Within PET-OMat-S (machine-learned potential), AlZnPSe in R3m is found to have a volume of 22 Å³/atom.

Within HSE06, orthorhombic Ga2Se3 is found to have a calculated band gap of 1.6 eV. When Ga2Se3 (β, Cc) is measured, the band gap is 2.04 eV (77 K, indirect, electroabsorption).

Within PET-OMAD-S (machine-learned potential), BeAg2PbS4 in I-4 is found to have a bulk modulus of 62 GPa.

Sc2NiZn in Cmmm was studied in SOGGA11, where its volume equals 18 Å³/atom.

InCs2Cl5 in I4mm was studied in r2SCAN, where its lattice constant a equals 7.735 Å, its lattice constant c equals 9.795 Å, its density equals 3.162 g/cm³ and its mean distance to the nearest neighbour equals 2.747 Å.

Within r2SCAN, SiO2 in I-42d is found to have a lowest optical phonon at the zone centre (negative if imaginary) of 141.6 cm⁻¹, a mean electronic relative permittivity of 2.151, a long-wavelength refractive index (mean over directions) of 1.466 and a birefringence (extraordinary less ordinary index) of 0.003. Measurements on SiO2 (phase not stated) find an electronic permittivity of 2.3 (square of refractive index) and a refractive index of 1.55 (mean index). Measurements on SiO2 (quartz (amethyst), P3121) find a size of the birefringence of 0.009 (single crystal).

AuYSi in P6_3mc was studied in rSCAN, where its calculated band gap equals 0.0 eV.

Within r²SCAN+rVV10, ordered In0.25Al0.75As0.25Sb0.75 in R3m (lattice parameters set to InAl3PSb3 values) is found to have a calculated band gap of 0.9 eV.